Calculated properties

PBEsol gives CsNaMg2AsP in Imm2 a bulk elastic modulus of 22 GPa.